{"formula": "Ba3TaNbTiO9", "sg": "#156", "xc": "SevenNet-l3i5 (machine-learned potential)", "polycrystalline shear wave velocity [km s⁻¹]": 3.350, "Debye temperature from elastic constants [K]": 461.7}
{"formula": "ordered Pt5In2.5Ga0.5", "sg": "#10", "xc": "DFT-r2SCAN", "polycrystalline shear wave velocity [km s⁻¹]": 1.583, "Debye temperature from elastic constants [K]": 209.2}